First-principles data

[r2SCAN+rVV10] t-phase (P42/nmc) HfO2 containing 12.5 at.% La on a cation basis and compensating V_O on 3.12% of the O sites, with La successively filling adjacent cation planes parallel to (001) of the polar phase, no applied stress or strain, modeled with a Hf28La4O62 cell (remark: the tetragonal cell is distorted, and is tetragonal only on average; the cell is held, and may deform if free; the atoms moved further after the cell was relaxed, which leaves some stress): mean Z* of La = 4.27 e, mean Z* of Hf = 5.22 e, mean Z* of O = -2.63 e
[r2SCAN+rVV10] monoclinic P21/c ZrO2 co-doped with La (12.5%) and Mo (6.25%) on the cation sublattice, fully relaxed Zr26La4Mo2O64 supercell, one special quasi-random structure (remark: the monoclinic phase is strongly distorted): mean Z* of La = 4.32 e, mean Z* of Zr = 5.39 e, mean Z* of Mo = 6.91 e, mean Z* of O = -2.67 e
[r2SCAN+rVV10] La/V co-doped tetragonal HfO2 (P42/nmc) with 6.25% La and 6.25% V on the cation sites, fully relaxed Hf28La2V2O64 supercell, one special quasi-random structure (remark: the tetragonal cell is distorted, and is tetragonal only on average; the cell is held, and may deform if free): mean Z* of La = 4.31 e, mean Z* of Hf = 5.29 e, mean Z* of V = 4.85 e, mean Z* of O = -2.60 e